{"compound": "Li2Na2O4Zr", "space_group": "C2/m, #12", "method": "DFT (r2SCAN)", "energy above hull [meV/atom]": 30, "cohesive energy [eV/atom]": 4.99, "density [g/cm³]": 3.30}
{"compound": "Ga2MgO6Ti", "space_group": "R3, #146", "method": "DFT (r2SCAN)", "theoretical least direct gap [eV]": 3.90}
{"compound": "PtRhS4", "space_group": "C2/m, #12", "method": "r2SCAN+rVV10", "colour CIELAB (L*)": 71, "colour CIELAB (a*)": -1, "colour CIELAB (b*)": -5, "colour CIELAB (C*)": 5}
{"compound": "Ba(VO)2(PO4)2", "space_group": "P21/c", "method": "r2SCAN+U", "magnetic moment [μB per atom]": 0.0}